Computed values

MgNi2Si2 (space group P-3m1) by HSE06 hybrid DFT => computed energy gap 0.00 eV
strontium bismuth telluride Sr5Bi2Te2 (space group P2_1/c, No. 14) by r²SCAN+rVV10 => K0 29 GPa
Ba4Pt4CdZn2In (space group P222) by DFT (PBEsol) => heat of formation -0.57 eV atom⁻¹
titanium dioxide-OI, (010) slab by r2SCAN meta-GGA => surface energy 0.81 J m⁻²; vs lab value: TiO2 (brookite, Pbca): mean surface energy = 1 J/m² (calorimetry)
1T-tin disulfide by r²SCAN+rVV10 => atomic volume 23.1 Å^3/atom
bismuth copper sulfide BiCuS (space group P1, No. 1) by r2SCAN meta-GGA => K0 37 GPa
V17S32 (space group P1) by r2SCAN meta-GGA => atomic volume 18.2 Å^3/atom
Cs2Na3WAs3Se (space group P21/c) by r2SCAN meta-GGA => K0 14 GPa
lithium barium phosphide LiBaP (space group P-6m2, No. 187) by HSE06 hybrid DFT => computed energy gap 1.36 eV
Rb2Ba3GaTa3O13 (space group Cmcm, No. 63), (111) slab by r²SCAN+rVV10 => ionisation energy 4.16 eV
Sc3AlO6 (space group R-3) by HSE06 hybrid DFT => computed Eg^dir 6.36 eV
cadmium beryllium telluride Cd2BeTe3 (space group Cmc2_1, No. 36) by r²SCAN+rVV10 => G-modulus 20 GPa, E-modulus 52 GPa
intermetallic Ta2RuAu (space group Fm-3m, No. 225) by r2SCAN meta-GGA => ρ 16.25 g/cc, energy relative to competing phases 375 meV per atom, crystal binding energy relative to isolated atoms 6.32 eV atom⁻¹, DOS at the Fermi level 0.85 per eV per atom
ilmenite NaSbO3 (space group R-3) by HSE06 hybrid DFT => computed energy gap 4.69 eV; vs lab value: band gap = 3.6 eV (ilmenite)
MgSiAs2 (space group Pna21) by a search for surface states (r²SCAN) (remark: may differ on a face or cut of like energy) => computed part of the energy gap Eg taken up by surface states 0.36 eV, computed energy by which filled surface states extend into the bandgap 0.00 eV, computed intrusion of empty surface bands into the bulk gap 0.36 eV
cesium cadmium chloride Cs6CdCl8 (space group Fm-3m, No. 225) by r²SCAN+rVV10 => depth of the in-gap state of the self-trapped hole 3.01 eV, self-trapping energy EST of a hole 1.19 eV, activation energy for hole hopping 0.31 eV
intermetallic YZrRh2 (space group Amm2, No. 38), (013) slab by r2SCAN meta-GGA => surface energy 1.53 J m⁻²
zirconium manganese iron silicide Zr2Mn2FeSi (space group Cmcm, No. 63) by r2SCAN meta-GGA => maximum atomic magnetic moment μ_max 2.70 Bohr magnetons, saturation magnetisation μ_0M_s 0.00 T, magnitude of the spin polarisation of the Fermi-level density of states 0.00 %, energy by which FM order is favored over the best competing order -28 meV per magnetic atom
TaRe24Al4 (space group I-43m), no spin by r2SCAN meta-GGA => ρ 18.06 g/cc, crystal binding energy relative to isolated atoms 7.15 eV atom⁻¹, DOS at the Fermi level 0.514 per eV per atom
hafnium oxide Hf12O23 (space group P1, No. 1), (1-20) slab by r2SCAN meta-GGA => surface energy 1.08 J m⁻²
lithium niobium oxide Li7Nb9O18 (space group P-62m, No. 189) by r2SCAN meta-GGA => Wulff-averaged surface energy 0.67 J m⁻², Wulff area ratio A_{hkl}/A_total for the dominant form 71 %, flatness of the Wulff construction 5.04, elongation of the Wulff shape 1, ECS sphericity 0.62, formation energy of a 5 nm nanoparticle -2.505 eV atom⁻¹
Li2MgTi3O8 (space group P213) by r2SCAN meta-GGA => heat of formation -3.10 eV atom⁻¹
scandium tantalum carbide Sc2TaC3 (space group P-3m1, No. 164) by r2SCAN meta-GGA => atomic volume 12.0 Å^3/atom
copper tantalum telluride (space group P-43m, No. 215), V_Te⁰, Te-rich by r²SCAN+rVV10 => defect formation energy 3.92 eV